DFT results

SrInSn in P63/mmc by PBEsol → lowest optical phonon at the zone centre (negative if imaginary) 34.79 cm⁻¹
GaAlP2 in P-4m2, on the lattice of GaAlAs2 by PBE+D3(BJ) → lowest optical phonon at the zone centre (negative if imaginary) 130.7 cm⁻¹
rhombohedral TiSiC2 in R3m, +2% axial strain in the [0001] direction by PBE → lowest optical phonon at the zone centre (negative if imaginary) 167.5 cm⁻¹
CaZrSn2Si2 in Imm2 by PET-MAD-S 1.6 (machine-learned potential) (remark: doubtful: it relaxed to a cell whose proportions differ from the given one's by over 8%) → lowest optical phonon at the zone centre (negative if imaginary) 27.54 cm⁻¹
monoclinic In4PAsSb2 in Pm by PET-OMat-S (machine-learned potential) → lowest optical phonon at the zone centre (negative if imaginary) 39.19 cm⁻¹
trigonal TaReAl10 in P312 by PET-OMat-S (machine-learned potential) → lowest optical phonon at the zone centre (negative if imaginary) 110.9 cm⁻¹
monoclinic ScInYN3 in C2/m by PET-OMat-S (machine-learned potential) → lowest optical phonon at the zone centre (negative if imaginary) 88.24 cm⁻¹
CuPt-ordered GaAlAs2 in R3m, -4.5% uniaxial strain along [0001], other dimensions held by MACE-MPA-0 (machine-learned potential) → lowest optical phonon at the zone centre (negative if imaginary) 68.25 cm⁻¹
orthorhombic In2GaSb3 in Imm2, +3.6% axial strain in the [100] direction by PET-OMat-S (machine-learned potential) → lowest optical phonon at the zone centre (negative if imaginary) 42.01 cm⁻¹
Al4P2AsSb in Pmm2, +3% uniaxial strain along [001], other dimensions held by PBEsol → lowest optical phonon at the zone centre (negative if imaginary) 68.17 cm⁻¹
B20 RuGe, +1.5% biaxial strain parallel to (001) by PBEsol → lowest optical phonon at the zone centre (negative if imaginary) 112.2 cm⁻¹
Al3P2As in Imm2, -1% uniaxial strain along [001] by PBEsol → lowest optical phonon at the zone centre (negative if imaginary) 105.7 cm⁻¹, mean electronic relative permittivity 8.726
Li9P2N in R-3m by PBEsol → lowest optical phonon at the zone centre (negative if imaginary) -88.11 cm⁻¹, mean electronic relative permittivity 5.721, long-wavelength refractive index (mean over directions) 2.392
orthorhombic TiSn3O8 in Immm, -3% axial strain in the [100] direction by PBE → lowest optical phonon at the zone centre (negative if imaginary) 98.82 cm⁻¹
orthorhombic ordered Zr0.5Ti0.5O2 in P21212, -0.5% biaxial strain parallel to (010) by PBE → lowest optical phonon at the zone centre (negative if imaginary) 86.17 cm⁻¹, mean electronic relative permittivity 6.242, long-wavelength refractive index (mean over directions) 2.498 [expt.: Zr0.5Ti0.5O2 (Pbcn): refractive index = 2.2 (film, at 500 nm)]
orthorhombic HfSnO4 in Cmmm, -0.8% biaxial strain parallel to (010) by PBEsol → lowest optical phonon at the zone centre (negative if imaginary) 111.3 cm⁻¹, mean electronic relative permittivity 4.480